First-principles data

compound	symmetry	case	functional	remark	result
m-HfO₂(001) on a-SiO₂	-	Si atom (bonded to 3 O at 1.62 to 1.63 Å and 1 Si at 2.60 Å; 1.3 Å from the defect's centre; 3.5 Å into the amorphous SiO2 from the interface) at an O vacancy (charge 0; 3.4 Å into the amorphous SiO2 from the interface) in a stack	HSE06 ΔSCF	atoms' shifts narrowly missed their lab check; one small model of the interface; the frozen core made Si's shifts 12% too large in test molecules	silicon 2p binding energy minus its average over the interior of the amorphous SiO₂ lacking the defect -0.53 eV
SiO₂/Si(001) stack stretched biaxially by 1.5%	-	Si atom (bonded to 3 Si at 2.36 to 2.49 Å; 2.1 Å from the defect's centre; 8.6 Å into the Si from the interface) at a Si vacancy (charge 0; 7.6 Å into the Si from the interface) in a stack	HSE06 ΔSCF	atoms' shifts narrowly missed their lab check; one small model of the interface; the frozen core made Si's shifts 12% too large in test molecules	Si 2p BE shift (zero at the mean line inside defect-free Si) 0.06 eV
SiO₂ (nitrided) on SiC (4H polytype, polar planes)	-	Si atom (bonded to 2 O at 1.57 to 1.61 Å, 1 H at 1.67 Å and 1 N at 1.68 Å; bonded to the added H; 1.5 Å into the amorphous SiO2 from the interface at the Si face (0001) of 4H-SiC) at an O vacancy with added H (charge +1; 0.8 Å into the amorphous SiO2 from the interface at the Si face (0001) of 4H-SiC) in a stack	HSE06 ΔSCF	atoms' shifts narrowly missed their lab check; one small model of the interface; a lower structure may be missing; the frozen core made Si's shifts 12% too large in test molecules; includes this model's interface dipole	Si 2p binding energy shift with respect to the average in the interior of defect-free 4H-SiC 2.79 eV
4H-SiC	P63mc	Al on Si's site next to interstitial C, 4H polytype, charge -1, on the Si site with 4 C at 1.88 to 1.89 Å and the C site with 4 Si at 1.88 to 1.90 Å, atom: Si with 5 C at 1.85 to 1.93 Å, 1.9 Å from the defect	PBEsol ΔSCF on r²SCAN geometries	such values missed their lab check; the frozen core may make Si's shifts 10 to 20% too large	Si 2p binding energy shift with respect to the corresponding site in the pristine bulk -0.58 eV; Si 2p core-level binding energy shift relative to the average over Si sites in the perfect crystal -0.56 eV